DFT results

Task: estimate the ωB97M-V/C-PCM//B3LYP-D4 with no outer waters result for the solution-phase equilibrium C₂H₆O₂ + [Ni(H₂O)₆]²⁺ ⇌ [Ni(C₂H₆O₂)(H₂O)₄]²⁺ + 2 H₂O (solvent: water) (ligand, in any protonation state: ethylene glycol) (remark: the same calculation in ωB97M-V/SMD missed its lab check).
Answer: decadic logarithm of the complexation constant at 25 °C 1.2